Crystal; Symmetry; System; Functional; Remark; Result
single Hf vacancy at the mixed Hf/Si-terminated Hf2Si(101) surface (CuAl2 type); -; non-reconstructed surface, lowest-γ termination; r2SCAN + transition-state theory with r2SCAN vibrations; "this method missed its lab check on pure metals' adatoms; may include the magnetism of the slab's underside; uses lower magnetic states in which it wasn't relaxed; this ideal face wouldn't be stable in equilibrium; the path runs obliquely to this direction"; "log10 of the single-defect diffusivity transverse to [-1-11] in cm² s⁻¹ at 300 °C -24.0; log10 surface mass diffusivity δD [cm³/s], stoichiometric crystal, across [-1-11], 100 °C -51.4; log10 surface mass diffusivity δD [cm³/s], stoichiometric crystal, across [-1-11], 300 °C -36.8; log10 surface mass diffusivity δD [cm³/s], stoichiometric crystal, across [-1-11], 400 °C -32.7"
HfAl; Cmcm; Hf-Al divacancy; r2SCAN + transition-state theory with r2SCAN vibrations; "this method missed its lab check on diffusion in compounds; a lower path may exist"; log10 Dd ∥ a (defect diffusivity in cm²/s, T = 300 °C) -9.8
Si monovacancy on C49 TiSi2(010) with Si termination; -; non-reconstructed surface, lowest-γ termination; PBEsol + transition-state theory with r2SCAN vibrations; "the same calculation in r2SCAN missed its lab check on pure metals' adatoms; this ideal face wouldn't be stable in equilibrium"; "log10 of the single-defect diffusivity transverse to [100] in cm² s⁻¹ at 300 °C -6.8; log10 surface mass diffusivity δD [cm³/s], stoichiometric crystal, across [100], 100 °C -28.7; log10 surface mass diffusivity δD [cm³/s], stoichiometric crystal, across [100], 300 °C -22.9; log10 surface mass diffusivity δD [cm³/s], stoichiometric crystal, across [100], 400 °C -21.2"
the Al vacancy on Al-terminated CsCl-type NiAl(111); -; ideal cut, lowest-energy termination; PBEsol + transition-state theory with r2SCAN vibrations; "the same calculation in r2SCAN missed its lab check on pure metals' adatoms; this ideal face wouldn't be stable in equilibrium"; "common logarithm of the diffusion coefficient of the individual defect in cm²/s at 300 °C -10.8; decimal logarithm of the thickness-weighted surface mass diffusivity δD in cm³/s at 100 °C in the stoichiometric crystal -31.8; decimal logarithm of the thickness-weighted surface mass diffusivity δD in cm³/s at 300 °C in the stoichiometric crystal -24.0; decimal logarithm of the thickness-weighted surface mass diffusivity δD in cm³/s at 400 °C in the stoichiometric crystal -21.8"
the Ta vacancy on Si/Ta-terminated CuAl2-type Ta2Si(110); -; ideal cut, lowest-energy termination; PBEsol + transition-state theory with r2SCAN vibrations; "the same calculation in r2SCAN missed its lab check on pure metals' adatoms; this ideal face wouldn't be stable in equilibrium"; "log₁₀(D∥ / cm² s⁻¹) of the defect at 300 °C, parallel to [001] -28.8; log₁₀ δD (surface mass transport, cm³/s, 100 °C, along [001], stoichiometric) -54.4; log₁₀ δD (surface mass transport, cm³/s, 300 °C, along [001], stoichiometric) -38.8; log₁₀ δD (surface mass transport, cm³/s, 400 °C, along [001], stoichiometric) -34.5"
LiAl; Fd-3m; v(Li) defect; r2SCAN + transition-state theory with r2SCAN vibrations; "this method missed its lab check on diffusion in compounds; the barrier is too low for transition-state theory"; lg D of the migrating defect, D in cm² s⁻¹, 300 °C -3.6
CuAl; C2/m; Cu_Al–V_Al defect complex, unit cell angle β = 125°; r2SCAN + transition-state theory with r2SCAN vibrations; "this method missed its lab check on diffusion in compounds; its lowest form is Cu vacancy plus 2 × Cu on Al's site; a lower path may exist"; lg D of the migrating defect in the [010] direction (b axis), D in cm² s⁻¹, 300 °C -12.3
Si surface vacancy on CsCl-structured RuSi(110) with mixed Ru–Si termination; -; bulk-terminated surface; PBEsol + transition-state theory with r2SCAN vibrations; the same calculation in r2SCAN missed its lab check on pure metals' adatoms; "log₁₀(D∥ / cm² s⁻¹) of the defect at 300 °C, parallel to [001] -9.5; log₁₀ δD (surface mass transport, cm³/s, 100 °C, along [001], stoichiometric) -54.4; log₁₀ δD (surface mass transport, cm³/s, 300 °C, along [001], stoichiometric) -38.9; log₁₀ δD (surface mass transport, cm³/s, 400 °C, along [001], stoichiometric) -34.6"
TiSi; Pnma; Ti_Si–V_Si defect complex; r2SCAN + transition-state theory with r2SCAN vibrations; "this method missed its lab check on diffusion in compounds; a lower path may exist; uses lower magnetic states in which it wasn't relaxed"; log10(D_defect,c / cm² s⁻¹) at 300 °C -28.4
the Zr vacancy on Si-terminated C49 ZrSi2(021); -; ideal cut; RPBE + transition-state theory with r2SCAN vibrations; "the same calculation in r2SCAN missed its lab check on pure metals' adatoms; its lowest form is Si vacancy plus Si on Zr's site; a lower path may exist; a lower form of the defect may exist; another, rearranged cut of this plane is lower; this ideal face wouldn't be stable in equilibrium; an unusually large prefactor, for which the harmonic approximation is untested"; "log10 of the single-defect diffusivity transverse to [100] in cm² s⁻¹ at 300 °C -34.1; log10 surface mass diffusivity δD [cm³/s], stoichiometric crystal, across [100], 100 °C -72.0; log10 surface mass diffusivity δD [cm³/s], stoichiometric crystal, across [100], 300 °C -49.6; log10 surface mass diffusivity δD [cm³/s], stoichiometric crystal, across [100], 400 °C -43.5"
RhSi; Pnma; Rh_Si–V_Si defect complex; PBEsol + transition-state theory with r2SCAN vibrations; "the same calculation in r2SCAN missed its lab check on diffusion in compounds; a lower path may exist"; log10(D_defect,c / cm² s⁻¹) at 300 °C -16.0
Ti5Si3; P6_3/mcm; Si(i) defect; r2SCAN + transition-state theory with r2SCAN vibrations; "this method missed its lab check on diffusion in compounds; a lower path may exist; uses lower magnetic states in which it wasn't relaxed"; log₁₀(Dd / cm² s⁻¹) of the defect itself at 300 °C, perpendicular to the c axis -39.0
Si vacancy on CrB-structured YSi(010) with Y termination; -; non-reconstructed surface, lowest-γ termination; r2SCAN + transition-state theory with r2SCAN vibrations; "this method missed its lab check on pure metals' adatoms; uses lower magnetic states in which it wasn't relaxed; this ideal face wouldn't be stable in equilibrium"; "log10 of the single-defect diffusivity transverse to [001] in cm² s⁻¹ at 300 °C -28.6; log10 surface mass diffusivity δD [cm³/s], stoichiometric crystal, across [001], 100 °C -72.6; log10 surface mass diffusivity δD [cm³/s], stoichiometric crystal, across [001], 300 °C -50.2; log10 surface mass diffusivity δD [cm³/s], stoichiometric crystal, across [001], 400 °C -44.0"
the Nb adatom on Si-terminated C40 NbSi2(10-10); -; top atoms shifted to the lowest form found in the cut's own cell; r2SCAN + transition-state theory with r2SCAN vibrations; "this method missed its lab check on pure metals' adatoms; its lowest form is Nb on Si's site plus Si adatom; a lower path may exist; uses lower magnetic states in which it wasn't relaxed"; "log10 of the single-defect diffusivity transverse to [010] in cm² s⁻¹ at 300 °C -18.2; log10 surface mass diffusivity δD [cm³/s], stoichiometric crystal, across [010], 100 °C -55.6; log10 surface mass diffusivity δD [cm³/s], stoichiometric crystal, across [010], 300 °C -39.3; log10 surface mass diffusivity δD [cm³/s], stoichiometric crystal, across [010], 400 °C -34.7"
the Al vacancy on fcc Al(210); -; ideal cut; RPBE + transition-state theory with r2SCAN vibrations; "the same calculation in r2SCAN missed its lab check on pure metals' adatoms; this ideal face wouldn't be stable in equilibrium"; log₁₀(D∥ / cm² s⁻¹) of the defect at 300 °C, parallel to [001] -6.2
PtAl; P213; Pt on Al's site paired with one Al vacancy; r2SCAN + transition-state theory with r2SCAN vibrations; this method missed its lab check on diffusion in compounds; lg D of the migrating defect, D in cm² s⁻¹, 300 °C -12.5
Ru2Si; Pnma; Si_Ru–V_Ru defect complex; PBEsol + transition-state theory with r2SCAN vibrations; "the same calculation in r2SCAN missed its lab check on diffusion in compounds; a lower path may exist"; log10(D_defect,c / cm² s⁻¹) at 300 °C -16.5
Al adatom on Al-terminated D513 Ni2Al3(10-10); -; non-reconstructed surface, lowest-γ termination; RPBE + transition-state theory with r2SCAN vibrations; the same calculation in r2SCAN missed its lab check on pure metals' adatoms; log10 of the single-defect diffusivity transverse to [010] in cm² s⁻¹ at 300 °C -7.4
Rh2Si; Pnma; v(Si) defect; RPBE + transition-state theory with r2SCAN vibrations; "the same calculation in r2SCAN missed its lab check on diffusion in compounds; a lower path may exist"; log10(D_defect,c / cm² s⁻¹) at 300 °C -25.7
ScSi; Cmcm; interstitial Sc; PBEsol + transition-state theory with r2SCAN vibrations; the same calculation in r2SCAN missed its lab check on diffusion in compounds; log10(D_defect,c / cm² s⁻¹) at 300 °C -9.6
Os2Al3; I4/mmm; Os(i) defect; PBEsol + transition-state theory with r2SCAN vibrations; "the same calculation in r2SCAN missed its lab check on diffusion in compounds; its lowest form is Os on Al's site plus Al interstitial; a lower path may exist; uses lower magnetic states in which it wasn't relaxed"; log₁₀(Dd / cm² s⁻¹) of the defect itself at 300 °C, perpendicular to the c axis -6.9
HfSi; Pnma; V_Hf-V_Si divacancy; RPBE + transition-state theory with r2SCAN vibrations; the same calculation in r2SCAN missed its lab check on diffusion in compounds; lg D of the migrating defect in the [010] direction (b axis), D in cm² s⁻¹, 300 °C -16.6
PdSi; Pnma; Si_Pd–V_Pd defect complex; PBEsol + transition-state theory with r2SCAN vibrations; "the same calculation in r2SCAN missed its lab check on diffusion in compounds; a lower path may exist"; lg D of the migrating defect in the [010] direction (b axis), D in cm² s⁻¹, 300 °C -15.9
Al vacancy on Al-terminated θ-CuAl2(001); -; non-reconstructed surface, lowest-γ termination; r2SCAN + transition-state theory with r2SCAN vibrations; this method missed its lab check on pure metals' adatoms; "common logarithm of the diffusion coefficient of the individual defect in cm²/s at 300 °C -7.5; decimal logarithm of the thickness-weighted surface mass diffusivity δD in cm³/s at 100 °C in the stoichiometric crystal -27.5; decimal logarithm of the thickness-weighted surface mass diffusivity δD in cm³/s at 300 °C in the stoichiometric crystal -21.2; decimal logarithm of the thickness-weighted surface mass diffusivity δD in cm³/s at 400 °C in the stoichiometric crystal -19.5"